Relaxed structures from a DFT study of C on Si's site near the interface of SiO2 on the polar faces of 4H-SiC

They can include metastable forms and reference structures, such as a clean host or a free molecule. Learned potentials proposed many of the starting structures, and made any amorphous part.

A periodic cell (C92H8O63Si119), relaxed in r2SCAN:
282
Lattice="11.0972 0 0 -0.4268 11.089 0 -0.8096 0.6209 25.9901" pbc="T T T"
C 4.046 4.63 0.504
C 4.918 1.631 0.643
C 3.148 7.618 0.608
C 7.948 1.035 0.734
C 0.957 5.295 0.724
C 6.141 6.858 0.693
C 8.263 9.021 0.699
C 10.838 0.105 0.757
C 1.873 2.376 0.757
C 10.002 3.043 0.78
C 7.02 3.884 0.773
C 9.169 6.061 0.808
C 0.168 8.283 0.799
C 5.289 9.81 0.778
C 2.303 10.555 0.754
Si 3.613 2.893 1.233
Si 2.739 5.848 1.166
Si 6.583 2.169 1.345
Si 5.724 5.125 1.29
Si 7.839 7.315 1.346
Si 4.859 8.079 1.322
Si 1.88 8.812 1.336
Si 7.02 10.314 1.266
Si 1.446 0.655 1.376
Si 0.592 3.572 1.379
Si 8.725 4.311 1.385
Si -0.239 6.579 1.432
Si 9.97 9.493 1.373
Si 4.02 11.038 1.357
Si 9.621 1.358 1.491
C 2.739 5.838 3.123
C 6.584 2.145 3.233
C 3.609 2.892 3.162
C 5.718 5.105 3.193
C 7.864 7.312 3.231
C 4.865 8.065 3.21
C 1.894 8.798 3.227
C 7.023 10.305 3.189
C 4.024 11.03 3.238
C 1.458 0.662 3.258
C 9.592 1.381 3.327
C 0.608 3.603 3.26
C 8.725 4.349 3.259
C -0.233 6.565 3.286
C 9.989 9.515 3.256
Si 5.3 3.381 3.841
Si 2.33 4.12 3.821
Si 4.438 6.335 3.822
Si 1.486 7.066 3.85
Si 6.58 8.564 3.833
Si 6.161 0.422 3.859
Si 3.174 1.172 3.855
Si 0.2 1.889 3.92
Si 8.289 2.626 3.888
Si 10.435 4.838 3.891
Si 7.428 5.587 3.853
Si 9.571 7.798 3.887
Si 3.596 9.3 3.862
Si 0.609 10.019 3.878
Si 8.716 10.744 3.897
C 5.306 3.374 5.744
C 2.335 4.12 5.736
C 7.435 5.589 5.747
C 4.446 6.336 5.729
C 1.485 7.067 5.748
C 6.582 8.558 5.736
C 6.163 0.41 5.754
C 3.177 1.166 5.76
C 0.194 1.892 5.796
C 8.29 2.625 5.771
C 10.435 4.843 5.771
C 9.577 7.801 5.771
C 3.6 9.297 5.759
C 0.615 10.023 5.775
C 8.717 10.748 5.78
Si 1.475 0.662 6.406
Si 9.572 1.389 6.39
Si 6.579 2.131 6.38
Si 3.606 2.887 6.388
Si 0.632 3.623 6.387
Si 8.721 4.354 6.378
Si 5.723 5.104 6.364
Si 2.755 5.838 6.387
Si -0.224 6.572 6.376
Si 7.858 7.32 6.367
Si 4.877 8.06 6.373
Si 1.901 8.791 6.393
Si 10.004 9.525 6.402
Si 7.009 10.271 6.398
Si 4.03 11.019 6.392
C 5.723 5.107 8.25
C 7.859 7.326 8.246
C 1.475 0.665 8.297
C 9.573 1.386 8.264
C 6.579 2.122 8.265
C 3.609 2.881 8.289
C 0.638 3.625 8.268
C 8.728 4.352 8.258
C 2.754 5.838 8.289
C -0.217 6.577 8.255
C 4.883 8.059 8.271
C 1.904 8.791 8.286
C 10.008 9.53 8.289
C 7.011 10.274 8.292
C 4.032 11.015 8.29
Si 6.989 3.853 8.847
Si 9.16 6.108 8.84
Si 7.872 0.912 8.925
Si 4.879 1.647 8.944
Si 1.906 2.397 8.931
Si 10.035 3.099 8.866
Si 4.029 4.605 8.925
Si 1.047 5.344 8.925
Si 6.16 6.827 8.897
Si 3.187 7.562 8.929
Si 0.195 8.295 8.912
Si 8.294 9.04 8.912
Si 5.306 9.778 8.929
Si 2.328 10.518 8.921
Si -0.668 11.262 8.917
C 10.048 3.083 10.732
C 6.984 3.844 10.699
C 9.161 6.112 10.692
C 7.877 0.915 10.839
C 1.905 2.407 10.837
C 4.035 4.607 10.834
C 1.046 5.343 10.842
C 6.165 6.825 10.796
C 3.197 7.566 10.842
C 0.194 8.29 10.806
C 8.297 9.039 10.809
C 5.312 9.778 10.836
C 2.326 10.519 10.809
C -0.669 11.269 10.811
C 4.879 1.646 10.872
Si 8.731 4.346 11.123
Si 1.473 0.671 11.419
Si 5.769 5.088 11.403
Si -0.264 6.562 11.429
Si 7.88 7.293 11.4
Si 1.897 8.797 11.437
Si 10.016 9.538 11.409
Si 9.584 1.41 11.482
Si 6.604 2.158 11.461
Si 3.598 2.897 11.505
Si 0.602 3.618 11.475
Si 2.763 5.842 11.475
Si 4.91 8.058 11.488
Si 7.022 10.272 11.455
Si 4.021 10.992 11.484
C 8.741 4.326 12.848
C 1.48 0.675 13.271
C 5.815 5.075 13.284
C 7.9 7.261 13.294
C 1.882 8.795 13.313
C 10.027 9.552 13.277
C 7.026 10.27 13.346
C 6.62 2.169 13.392
C 0.563 3.624 13.425
C 2.784 5.859 13.383
C -0.298 6.542 13.353
C 4.023 10.973 13.401
C 9.581 1.423 13.493
C 3.582 2.917 13.462
C 4.94 8.055 13.451
Si 7.635 5.428 13.819
Si 8.355 2.867 13.914
Si 10.192 4.785 13.883
Si 4.559 6.295 13.948
Si 1.422 7.075 13.927
Si 9.572 7.835 13.871
Si 0.626 10.051 13.911
Si 6.168 0.421 13.968
Si 3.17 1.144 13.963
Si 0.234 1.87 14.02
Si 5.344 3.403 13.967
Si 6.704 8.527 14.002
Si 8.731 10.723 13.972
Si 2.249 4.188 14.06
Si 3.562 9.215 14.052
C 8.709 4.402 15.172
H 1.265 7.156 15.374
O 9.411 8.053 15.508
O 6.041 0.422 15.581
O 2.992 1.029 15.594
O 5.497 3.603 15.6
O 4.806 6.155 15.577
O 7.156 8.585 15.639
O 0.681 10.238 15.555
O 8.72 10.303 15.604
O 0.47 1.681 15.656
O 2.017 4.466 15.68
O 3.324 8.938 15.667
C 8.485 8.961 16.019
Si 1.556 0.583 16.231
H 8.69 4.439 16.257
Si 5.195 4.892 16.53
Si 6.211 0.751 17.136
Si 2.414 5.115 17.12
O 2.442 6.733 17.112
Si 3.06 8.237 17.123
H 9.843 0.632 17.333
O 7.461 1.768 17.277
O 3.901 4.567 17.441
O 8.661 8.965 17.365
O 6.316 5.237 17.634
O 4.898 1.494 17.741
O 1.722 0.449 17.827
O 4.514 8.186 17.808
O 6.053 10.419 17.867
O 9.965 1.362 17.953
O 2.05 9.091 18.056
O 1.525 4.555 18.349
Si 8.603 2.117 18.368
O 8.858 3.724 18.446
O 9.002 6.459 18.515
Si 8.416 7.976 18.647
Si 5.606 9.05 18.608
O 6.82 8.021 18.885
Si 1.532 10.354 18.93
Si 4.604 2.215 19.167
Si 5.955 5.03 19.241
O 3.044 2.595 19.337
O 5.532 3.487 19.445
Si 8.798 5.071 19.362
Si 1.914 3.686 19.676
H 4.935 5.949 19.734
O 0.123 10.139 19.667
O 8.059 1.542 19.786
O 9.108 8.673 19.918
O 4.974 9.51 20.016
O 7.342 5.215 20.053
O 2.605 10.633 20.13
O 0.566 2.955 20.205
O 5.051 1.132 20.272
O 9.889 4.881 20.538
Si 10.056 9.719 20.694
Si 4.146 10.732 20.658
O 2.437 4.659 20.895
O 9.168 10.973 21.215
Si 8.63 1.194 21.253
Si -0.5 3.603 21.256
O 9.527 2.485 21.69
O 1.036 6.711 21.739
O -0.369 8.977 21.973
O 7.35 0.965 22.237
Si 1.635 5.264 22.175
O 4.549 10.659 22.225
O 0.391 4.232 22.479
Si 0.143 7.648 22.713
Si 5.624 11.535 23.08
O 9.941 6.779 23.188
O 2.501 5.534 23.52
O 5.197 1.572 23.832
O 1.092 7.982 23.994
O 8.82 4.454 24.099
O 4.075 3.703 24.214
O 9.751 2.023 24.308
O 5.063 5.985 24.308
O 3.906 8.167 24.256
O 6.652 8.251 24.273
O 2.394 10.129 24.336
O 8.7 10.364 24.329
O 6.157 10.668 24.323
O -0.012 11.225 24.327
O 2.597 1.59 24.369
Si 9.576 5.873 24.467
Si 3.656 5.18 24.606
Si 4.053 2.208 24.749
Si 2.41 8.564 24.742
Si 5.297 7.512 24.813
Si 7.304 9.668 24.836
Si 1.487 11.319 24.902
Si 9.621 11.618 24.881
Si 8.787 3.114 25.041
O 7.433 2.136 25.324
O -0.103 5.676 25.28
O 8.533 6.762 25.348
H 0.983 3.009 25.652
H 6.241 4.493 25.669
H -0.661 8.856 25.694
H 4.447 10.445 25.676

A periodic cell (C92H8O63Si119, charge +3, net moment 1 μB), relaxed in r2SCAN:
282
Lattice="11.0972 0 0 -0.4268 11.089 0 -0.8096 0.6209 25.9901" pbc="T T T"
C 4.047 4.634 0.498
C 4.923 1.633 0.63
C 3.16 7.626 0.608
C 10.844 0.109 0.745
C 7.954 1.041 0.713
C 1.875 2.383 0.745
C 0.946 5.285 0.692
C 6.155 6.86 0.688
C 8.274 9.027 0.691
C 2.31 10.563 0.741
C 10 3.041 0.764
C 7.016 3.884 0.765
C 9.186 6.048 0.773
C 0.18 8.29 0.789
C 5.295 9.814 0.765
Si 3.615 2.9 1.222
Si 2.747 5.868 1.163
Si 6.574 2.173 1.339
Si 5.722 5.133 1.288
Si 7.836 7.341 1.348
Si 4.865 8.09 1.32
Si 1.892 8.829 1.331
Si 7.017 10.324 1.256
Si 4.021 11.046 1.346
Si 1.448 0.661 1.366
Si 0.581 3.567 1.376
Si 8.72 4.303 1.378
Si -0.234 6.611 1.439
Si 9.971 9.508 1.369
Si 9.622 1.36 1.484
C 2.734 5.84 3.116
C 6.585 2.145 3.226
C 3.609 2.894 3.154
C 5.716 5.107 3.189
C 7.87 7.312 3.225
C 4.867 8.068 3.206
C 1.895 8.804 3.223
C 7.026 10.307 3.18
C 4.025 11.032 3.23
C 1.458 0.667 3.25
C 9.591 1.384 3.321
C 0.605 3.606 3.252
C 8.724 4.353 3.251
C -0.234 6.568 3.278
C 9.992 9.519 3.251
Si 5.294 3.384 3.838
Si 2.327 4.122 3.815
Si 4.435 6.34 3.82
Si 6.576 8.572 3.832
Si 6.156 0.426 3.857
Si 3.172 1.177 3.851
Si 0.197 1.892 3.917
Si 8.285 2.629 3.886
Si 10.43 4.84 3.888
Si 7.423 5.59 3.852
Si 1.488 7.077 3.85
Si 9.568 7.81 3.891
Si 3.594 9.308 3.861
Si 0.608 10.029 3.877
Si 8.713 10.751 3.895
C 5.301 3.374 5.739
C 2.329 4.119 5.73
C 7.431 5.591 5.745
C 4.439 6.337 5.724
C 1.478 7.069 5.745
C 6.579 8.559 5.731
C 6.159 0.41 5.751
C 3.172 1.167 5.755
C 0.188 1.894 5.793
C 8.286 2.628 5.769
C 10.43 4.846 5.768
C 9.573 7.804 5.771
C 3.595 9.298 5.755
C 0.609 10.026 5.772
C 8.713 10.751 5.778
Si 1.471 0.663 6.406
Si 9.569 1.391 6.392
Si 6.576 2.13 6.381
Si 3.6 2.885 6.387
Si 0.627 3.622 6.388
Si 8.718 4.355 6.379
Si 5.718 5.103 6.362
Si 2.748 5.834 6.383
Si -0.229 6.572 6.379
Si 7.854 7.321 6.367
Si 4.872 8.059 6.372
Si 1.895 8.793 6.391
Si 10.002 9.528 6.405
Si 7.006 10.271 6.398
Si 4.026 11.019 6.391
C 5.711 5.108 8.245
C 7.849 7.329 8.245
C 1.464 0.668 8.297
C 9.563 1.388 8.269
C 6.569 2.122 8.265
C 3.598 2.882 8.286
C 0.627 3.625 8.271
C 8.718 4.355 8.261
C 2.739 5.836 8.281
C -0.23 6.578 8.259
C 4.871 8.059 8.268
C 1.89 8.794 8.28
C 9.997 9.532 8.292
C 7.003 10.275 8.291
C 4.021 11.017 8.287
Si 6.979 3.852 8.846
Si 9.147 6.111 8.846
Si 7.863 0.91 8.929
Si 4.87 1.646 8.946
Si 1.897 2.396 8.937
Si 10.025 3.099 8.874
Si 4.019 4.603 8.925
Si 1.036 5.341 8.93
Si 6.152 6.825 8.895
Si 3.171 7.558 8.917
Si 0.186 8.295 8.915
Si 8.284 9.041 8.916
Si 5.298 9.779 8.928
Si 2.32 10.517 8.923
Si -0.674 11.262 8.924
C 10.034 3.082 10.747
C 6.971 3.846 10.696
C 9.143 6.117 10.708
C 7.865 0.913 10.845
C 1.892 2.408 10.842
C 4.021 4.608 10.83
C 1.026 5.34 10.845
C 6.151 6.826 10.793
C 3.166 7.56 10.815
C 0.177 8.289 10.809
C 8.282 9.04 10.82
C 5.299 9.779 10.832
C 2.313 10.519 10.81
C -0.681 11.269 10.82
C 4.866 1.648 10.87
Si 8.706 4.353 11.131
Si 1.461 0.675 11.429
Si 5.752 5.09 11.404
Si -0.278 6.563 11.441
Si 7.853 7.303 11.408
Si 1.881 8.797 11.434
Si 10.003 9.538 11.412
Si 9.568 1.409 11.494
Si 6.589 2.163 11.462
Si 3.586 2.901 11.515
Si 0.588 3.618 11.492
Si 2.741 5.841 11.473
Si 4.867 8.053 11.455
Si 7.004 10.275 11.466
Si 4.008 10.996 11.486
C 8.74 4.314 12.858
C 1.472 0.675 13.283
C 5.805 5.074 13.278
C 1.864 8.79 13.307
C 10.019 9.548 13.291
C 6.611 2.173 13.379
C 0.551 3.617 13.442
C 2.759 5.849 13.372
C -0.313 6.541 13.368
C 7.901 7.245 13.351
C 4.868 8.033 13.357
C 7.01 10.263 13.378
C 4.015 10.97 13.396
C 9.571 1.409 13.515
C 3.574 2.917 13.469
Si 7.612 5.414 13.846
Si 8.336 2.858 13.927
Si 10.18 4.78 13.902
Si 4.528 6.287 13.937
Si 1.416 7.073 13.939
Si 9.572 7.844 13.88
Si 0.632 10.052 13.912
Si 6.149 0.439 13.973
Si 3.168 1.143 13.97
Si 0.227 1.866 14.043
Si 5.336 3.405 13.976
Si 6.564 8.517 13.98
Si 3.545 9.208 14.037
Si 8.725 10.708 13.961
Si 2.238 4.189 14.08
C 8.689 4.393 15.179
H 1.267 7.156 15.389
O 6.041 0.5 15.573
O 2.993 1.006 15.596
O 5.522 3.612 15.595
O 4.746 6.131 15.554
O 9.533 8.094 15.582
O 6.809 8.298 15.551
O 3.342 8.918 15.644
O 0.659 10.223 15.559
O 0.469 1.667 15.691
O 2.006 4.476 15.691
O 8.822 10.272 15.656
C 9.103 9.139 16.208
Si 1.575 0.552 16.253
H 8.648 4.436 16.264
Si 5.196 4.901 16.528
Si 6.266 0.824 17.129
Si 2.433 5.117 17.137
O 2.486 6.734 17.12
Si 3.112 8.236 17.125
H -0.563 1.831 17.226
O 7.532 1.821 17.243
O 3.912 4.543 17.437
O 9.047 9.082 17.478
O 6.321 5.277 17.612
O 1.737 0.443 17.842
O 4.963 1.551 17.761
O 4.575 8.227 17.79
O 6.139 10.464 17.782
O 10.056 1.498 17.997
O 2.082 9.097 18.029
Si 8.651 2.183 18.361
O 8.814 3.806 18.426
O 1.542 4.553 18.36
O 9.127 6.515 18.518
Si 5.7 9.105 18.533
Si 8.565 8.016 18.718
O 6.972 8.122 18.714
Si 1.588 10.342 18.942
Si 4.663 2.264 19.195
Si 5.985 5.09 19.23
O 3.097 2.622 19.362
Si 8.834 5.13 19.363
O 5.591 3.542 19.47
Si 1.952 3.7 19.697
H 4.952 6.008 19.704
O 0.192 10.12 19.703
O 8.138 1.525 19.751
O 7.374 5.349 20.024
O 9.158 8.687 20.033
O 5.118 9.564 19.962
O 2.7 10.617 20.096
O 0.608 2.969 20.233
O 5.111 1.165 20.286
O 9.919 4.905 20.531
Si 4.238 10.742 20.623
Si -0.97 9.764 20.757
O 2.464 4.69 20.905
Si 8.673 1.222 21.244
O 9.244 11.026 21.247
Si -0.474 3.629 21.256
O 9.531 2.532 21.691
O 1.059 6.745 21.747
O -0.309 9.037 22.046
O 7.389 0.979 22.225
Si 1.651 5.292 22.173
O 4.61 10.638 22.198
O 0.4 4.271 22.49
Si 0.17 7.671 22.727
Si 5.658 11.539 23.053
O 9.949 6.803 23.175
O 2.507 5.551 23.532
O 5.21 1.561 23.813
O 1.101 7.966 24.034
O 8.811 4.462 24.092
O 4.1 3.709 24.212
O 9.74 2.02 24.297
O 5.083 5.987 24.313
O 3.926 8.178 24.258
O 6.681 8.243 24.279
O 2.408 10.133 24.328
O 8.725 10.349 24.327
O 6.181 10.677 24.313
O -0.001 11.236 24.316
O 2.605 1.602 24.359
Si 9.574 5.876 24.422
Si 3.672 5.185 24.589
Si 4.069 2.208 24.719
Si 2.428 8.57 24.733
Si 5.313 7.516 24.799
Si 7.319 9.672 24.817
Si 1.499 11.327 24.878
Si 9.631 11.616 24.859
Si 8.781 3.112 25.02
O 7.421 2.14 25.32
O -0.121 5.72 25.285
O 8.558 6.769 25.354
H 0.983 3.016 25.639
H 6.236 4.49 25.66
H -0.65 8.859 25.684
H 4.455 10.446 25.662

A periodic cell (C92H8O63Si119, charge +4), relaxed in r2SCAN:
282
Lattice="11.0972 0 0 -0.4268 11.089 0 -0.8096 0.6209 25.9901" pbc="T T T"
C 4.033 4.645 0.505
C 4.912 1.645 0.635
C 3.146 7.639 0.611
C 7.943 1.056 0.716
C 0.928 5.293 0.691
C 6.144 6.873 0.694
C 8.262 9.042 0.699
C 2.296 10.579 0.746
C 10.832 0.123 0.754
C 1.861 2.398 0.754
C 9.984 3.052 0.772
C 7.001 3.897 0.775
C 9.18 6.057 0.771
C 0.167 8.305 0.796
C 5.282 9.829 0.77
Si 3.6 2.916 1.231
Si 2.734 5.885 1.171
Si 5.705 5.149 1.297
Si 4.849 8.106 1.324
Si 1.879 8.847 1.338
Si 7.001 10.341 1.265
Si 1.433 0.677 1.376
Si 6.554 2.189 1.351
Si 0.562 3.578 1.39
Si 8.704 4.315 1.389
Si 7.817 7.363 1.358
Si 9.955 9.527 1.382
Si 4.005 11.063 1.353
Si 9.609 1.375 1.498
Si -0.25 6.634 1.453
C 2.716 5.852 3.125
C 6.573 2.159 3.237
C 3.592 2.909 3.165
C 5.702 5.121 3.197
C 7.858 7.326 3.232
C 4.853 8.082 3.209
C 1.88 8.819 3.228
C 7.015 10.324 3.19
C 4.012 11.046 3.236
C 1.442 0.683 3.261
C 9.578 1.401 3.336
C 0.588 3.62 3.266
C 8.71 4.367 3.263
C -0.249 6.58 3.288
C 9.977 9.536 3.264
Si 5.277 3.398 3.847
Si 2.307 4.135 3.832
Si 4.417 6.356 3.825
Si 6.559 8.59 3.837
Si 6.14 0.441 3.867
Si 3.157 1.191 3.86
Si 0.182 1.908 3.936
Si 8.271 2.644 3.902
Si 10.414 4.853 3.904
Si 7.408 5.604 3.862
Si 1.475 7.094 3.859
Si 9.553 7.829 3.901
Si 3.579 9.324 3.866
Si 0.595 10.045 3.887
Si 8.7 10.772 3.914
C 5.282 3.389 5.747
C 4.418 6.354 5.726
C 6.562 8.579 5.733
C 6.143 0.427 5.758
C 3.156 1.18 5.763
C 0.172 1.91 5.818
C 8.271 2.646 5.79
C 2.3 4.131 5.755
C 10.411 4.86 5.789
C 7.413 5.608 5.756
C 1.462 7.085 5.751
C 9.558 7.822 5.779
C 3.58 9.314 5.757
C 0.596 10.042 5.78
C 8.701 10.779 5.803
Si 1.459 0.675 6.419
Si 9.558 1.421 6.428
Si 6.556 2.144 6.388
Si 3.581 2.897 6.394
Si 0.596 3.633 6.423
Si 8.698 4.373 6.388
Si 5.693 5.121 6.358
Si 2.728 5.85 6.391
Si -0.242 6.591 6.383
Si 7.835 7.344 6.364
Si 4.854 8.077 6.372
Si 1.883 8.808 6.395
Si 9.989 9.547 6.413
Si 6.99 10.291 6.406
Si 4.01 11.032 6.396
C 5.681 5.129 8.239
C 7.829 7.357 8.238
C 1.455 0.677 8.31
C 9.554 1.432 8.339
C 6.552 2.133 8.275
C 3.578 2.892 8.292
C 0.581 3.631 8.343
C 8.683 4.386 8.293
C 2.719 5.847 8.287
C -0.24 6.594 8.264
C 4.855 8.076 8.266
C 1.882 8.805 8.282
C 9.987 9.553 8.296
C 6.99 10.295 8.296
C 4.01 11.025 8.29
Si 6.928 3.872 8.822
Si 9.129 6.158 8.819
Si 7.847 0.921 8.947
Si 4.848 1.652 8.944
Si 9.964 3.156 8.941
Si 3.992 4.614 8.921
Si 1.023 5.357 8.944
Si 6.13 6.848 8.883
Si 3.158 7.57 8.922
Si 0.179 8.315 8.91
Si 8.272 9.067 8.912
Si 5.286 9.792 8.932
Si 2.312 10.523 8.929
Si -0.677 11.273 8.94
Si 1.887 2.398 8.953
C 6.898 3.863 10.681
C 9.127 6.18 10.681
C 3.997 4.607 10.831
C 6.139 6.842 10.781
C 3.167 7.558 10.82
C 0.183 8.287 10.797
C 8.283 9.063 10.813
C 5.301 9.78 10.835
C 2.32 10.509 10.815
C -0.661 11.251 10.83
C 7.871 0.916 10.856
C 4.865 1.64 10.862
C 1.915 2.387 10.853
C 1.022 5.332 10.857
Si 8.528 4.523 11.037
C 10.005 3.105 11.051
Si 1.482 0.653 11.445
Si 6.577 2.144 11.441
Si 5.701 5.123 11.375
Si -0.265 6.573 11.415
Si 7.834 7.348 11.388
Si 1.888 8.788 11.438
Si 10.013 9.519 11.416
Si 9.583 1.314 11.544
Si 3.609 2.888 11.526
Si 0.682 3.602 11.537
Si 2.74 5.845 11.48
Si 4.865 8.063 11.47
Si 7 10.27 11.484
Si 4.014 10.985 11.492
C 9.268 3.791 12.417
C 1.505 0.643 13.294
C 6.641 2.159 13.331
C 5.811 5.072 13.251
C -0.305 6.506 13.316
C 7.901 7.258 13.284
C 1.875 8.763 13.311
C 10.039 9.499 13.289
C 2.775 5.828 13.38
C 4.887 8.028 13.37
C 7.026 10.239 13.383
C 4.038 10.952 13.398
C 9.619 1.305 13.547
C 3.632 2.896 13.486
C 0.664 3.568 13.474
Si 8.398 2.739 13.718
Si 10.29 4.715 13.692
Si 7.465 5.589 13.858
Si 4.519 6.306 13.942
Si 1.425 7.044 13.933
Si 9.581 7.8 13.861
Si 0.649 10.017 13.923
Si 6.179 0.41 13.969
Si 3.204 1.115 13.985
Si 5.39 3.382 13.977
Si 3.561 9.187 14.05
Si 8.739 10.632 13.985
Si 0.275 1.816 14.065
Si 2.313 4.16 14.116
Si 6.579 8.503 14.076
C 8.668 4.4 14.716
H 1.234 7.107 15.38
O 4.775 6.103 15.544
O 6.048 0.549 15.556
O 3.018 0.978 15.606
O 5.627 3.633 15.58
O 9.525 8.019 15.555
O 6.805 8.355 15.615
O 3.328 8.896 15.649
O 0.676 10.197 15.565
O 0.499 1.641 15.709
O 2.055 4.445 15.713
O 8.843 10.214 15.653
H 8.614 4.444 15.809
C 9.064 9.057 16.19
Si 1.601 0.519 16.267
Si 5.231 4.89 16.54
Si 6.297 0.819 17.121
O 2.506 6.709 17.111
Si 3.115 8.219 17.136
O 7.587 1.791 17.216
Si 2.467 5.095 17.159
H -0.49 1.812 17.312
O 3.951 4.516 17.437
O 9.041 9.013 17.457
O 6.356 5.271 17.616
O 5.009 1.575 17.754
O 4.572 8.209 17.802
O 6.142 10.458 17.771
O 1.337 11.51 17.853
O 2.072 9.066 18.036
O 10.09 1.47 18.051
O 8.846 3.801 18.349
Si 8.678 2.174 18.352
O 1.578 4.532 18.379
O 9.15 6.489 18.496
Si 5.718 9.087 18.513
Si 8.567 7.979 18.712
O 6.976 8.092 18.721
Si 1.6 10.317 18.955
Si 4.701 2.256 19.2
Si 6.025 5.08 19.241
Si 8.872 5.099 19.327
O 3.135 2.612 19.377
O 5.62 3.537 19.484
Si 1.986 3.679 19.719
H 5.001 6.006 19.715
O 0.201 10.116 19.713
O 8.131 1.565 19.751
O 7.425 5.314 20.018
O 9.177 8.657 20.017
O 5.15 9.549 19.953
O 2.722 10.589 20.097
O 5.14 1.142 20.277
O 0.653 2.931 20.256
O 9.96 4.856 20.488
Si 4.263 10.719 20.613
Si -0.977 9.752 20.744
O 2.478 4.685 20.924
Si 8.67 1.22 21.235
O 9.215 11.006 21.219
Si -0.448 3.597 21.253
O 9.556 2.507 21.7
O 1.054 6.744 21.752
O -0.324 9.041 22.049
O 7.391 0.989 22.229
Si 1.647 5.29 22.177
O 4.623 10.625 22.194
O 0.398 4.268 22.494
Si 0.163 7.676 22.722
Si 5.655 11.543 23.044
O 9.94 6.806 23.174
O 2.492 5.556 23.545
O 5.196 1.559 23.808
O 1.089 7.975 24.036
O 8.79 4.473 24.102
O 4.109 3.721 24.224
O 9.717 2.029 24.309
O 5.074 6 24.322
O 3.916 8.193 24.265
O 6.677 8.252 24.293
O 2.397 10.147 24.337
O 8.72 10.354 24.338
O 6.175 10.693 24.32
O -0.012 11.254 24.322
O 2.593 1.621 24.368
Si 9.557 5.884 24.415
Si 3.664 5.194 24.59
Si 4.063 2.216 24.715
Si 2.414 8.582 24.73
Si 5.302 7.529 24.8
Si 7.309 9.686 24.819
Si 1.488 11.344 24.88
Si 9.619 11.626 24.863
Si 8.763 3.124 25.025
O 7.399 2.154 25.334
O -0.143 5.744 25.297
O 8.552 6.781 25.364
H 0.967 3.032 25.648
H 6.222 4.501 25.669
H -0.667 8.873 25.691
H 4.447 10.462 25.666
